DFT results

ordered ZnS0.4Se0.4Te0.2 in I-4m2, tetragonal | PBEsol | GH 29.34 GPa | VRH-averaged elastic modulus E 76.72 GPa | elastic stiffness coefficient c11 115.0 GPa | elastic stiffness coefficient c12 32.06 GPa | elastic stiffness coefficient c13 53.83 GPa
indium(III) phosphate in C2221, orthorhombic | SevenNet-0+D3(BJ) (machine-learned potential) | GH 9.63 GPa | VRH-averaged elastic modulus E 23.89 GPa | energy per atom referenced to the I41/amd structure 91.63 meV atom⁻¹ | polycrystalline Poisson's ratio ν (Hill average) 0.240 | aggregate compressional wave velocity VP 2.707 km/s | aggregate shear-wave velocity VS 1.583 km/s
CaHfNb2B8 in Immm, orthorhombic | PET-OMat-S (machine-learned potential) | GH 203.1 GPa | VRH-averaged elastic modulus E 468.8 GPa | polycrystalline Poisson's ratio ν (Hill average) 0.154 | aggregate compressional wave velocity VP 8.543 km/s | aggregate shear-wave velocity VS 5.463 km/s | Debye temperature from elastic wave velocities 830.1 K
Rb2K3NaO2Te in Pmm2 | PBEsol | GH 8.46 GPa | VRH-averaged elastic modulus E 22.25 GPa | polycrystalline Poisson's ratio ν (Hill average) 0.315 | aggregate compressional wave velocity VP 3.412 km/s | aggregate shear-wave velocity VS 1.772 km/s
Cs2PbCl4Br2 in I4/mmm, tetragonal | LDA | GH 9.45 GPa | VRH-averaged elastic modulus E 24.41 GPa | elastic stiffness coefficient c11 31.86 GPa | elastic stiffness coefficient c12 10.23 GPa | elastic stiffness coefficient c13 16.45 GPa
NiSnO2 in P63/mmc, hexagonal | PET-OMat-S (machine-learned potential) (remark: not the ground state) | GH 61.91 GPa | VRH-averaged elastic modulus E 158.4 GPa | elastic stiffness coefficient c11 174.3 GPa | elastic stiffness coefficient c12 82.71 GPa | elastic stiffness coefficient c13 53.98 GPa | elastic stiffness coefficient c33 389.4 GPa
ZrTiV2O8 in P1 | MACE-MPA-0 (machine-learned potential) | GH 62.84 GPa | VRH-averaged elastic modulus E 165.7 GPa | highest Gamma-point phonon wavenumber of the calculated cell 740.5 cm-1 | mixing energy relative to ZrVO4 and TiVO4 in the Pc structure 11.51 meV atom⁻¹ | polycrystalline Poisson's ratio ν (Hill average) 0.318 | aggregate compressional wave velocity VP 7.160 km/s
PtAgCu3 in R3m, rhombohedral | EAM (force field) | GH 37.32 GPa | VRH-averaged elastic modulus E 102.9 GPa | elastic stiffness coefficient c11 210.9 GPa | elastic stiffness coefficient c12 119.4 GPa | elastic stiffness coefficient c13 97.95 GPa | elastic stiffness coefficient c33 219.3 GPa
Ba2BiNbO6 in C2/m, monoclinic | PBEsol | GH 43.65 GPa | VRH-averaged elastic modulus E 118.0 GPa | polycrystalline Poisson's ratio ν (Hill average) 0.352 | aggregate compressional wave velocity VP 5.147 km/s | aggregate shear-wave velocity VS 2.460 km/s
TaCuGa2 in P4/mmm | PET-OMAD-S (machine-learned potential) | GH 65.42 GPa | VRH-averaged elastic modulus E 169.6 GPa | elastic stiffness coefficient c11 204.8 GPa | elastic stiffness coefficient c12 103.7 GPa | elastic stiffness coefficient c13 101.8 GPa | elastic stiffness coefficient c33 224.0 GPa
SiGe3C4 in P-43m | PET-OMAD-S (machine-learned potential) | GH 150.0 GPa | VRH-averaged elastic modulus E 355.0 GPa | highest Gamma-point phonon wavenumber of the calculated cell 776.0 cm-1 | mixing energy relative to SiC and GeC in the F-43m structure 10.50 meV atom⁻¹ | polycrystalline Poisson's ratio ν (Hill average) 0.183 | Vickers hardness predicted by an empirical model 22.66 GPa
ordered Rb0.5Na0.5CdP in P4mm, tetragonal | PBEsol | GH 15.02 GPa | VRH-averaged elastic modulus E 37.95 GPa | elastic stiffness coefficient c11 77.61 GPa | elastic stiffness coefficient c12 12.24 GPa | elastic stiffness coefficient c13 15.03 GPa
Ba6ZrS8 in Fm-3m, cubic | PBEsol | GH 25.32 GPa | VRH-averaged elastic modulus E 63.92 GPa | elastic stiffness coefficient c11 94.96 GPa | elastic stiffness coefficient c12 19.75 GPa | elastic stiffness coefficient c44 19.34 GPa | polycrystalline Poisson's ratio ν (Hill average) 0.262
ordered KCd0.5Zn0.5P in P-6m2, hexagonal | PBEsol | GH 24.05 GPa | VRH-averaged elastic modulus E 59.16 GPa | elastic stiffness coefficient c11 108.2 GPa | elastic stiffness coefficient c12 39.96 GPa | elastic stiffness coefficient c13 10.78 GPa
Ta2WAl in P4/mmm | PET-OMAD-S (machine-learned potential) | GH 81.62 GPa | VRH-averaged elastic modulus E 214.9 GPa | elastic stiffness coefficient c11 272.2 GPa | elastic stiffness coefficient c12 176.2 GPa | elastic stiffness coefficient c13 143.5 GPa | elastic stiffness coefficient c33 288.3 GPa
ordered Hg0.5Zn0.5S0.75Te0.25 in P3m1, trigonal | PET-OMAD-S (machine-learned potential) | GH 17.34 GPa | VRH-averaged elastic modulus E 47.10 GPa | elastic stiffness coefficient c11 70.75 GPa | elastic stiffness coefficient c12 43.68 GPa | elastic stiffness coefficient c13 40.71 GPa | elastic stiffness coefficient c33 117.1 GPa